First-principles data

We ran GGA-PBEsol on trigonal ZrSiC$_{2}$ (No. 156) ((0001)-plane biaxial strain: +1%) and found that its lattice constant a is 3.338 Å, its lattice constant c is 22.09 Å, its density is 4.467 g/cm³, its mean distance to the nearest neighbour is 1.978 Å, its shortest distance from Zr to its first shell of neighbours is 2.101 Å and its longest distance from Zr to its first shell of neighbours is 2.247 Å.

We ran rMS-RPBEl on rhombohedral Mg$_{2}$HfAsO$_{6}$ (No. 146) (remark: doubtful: the average over energy may be far from the value at the Fermi level itself, and can even change the other way) and found that its density of states within about 0.2 eV of the Fermi level is 0.376 states/eV per atom.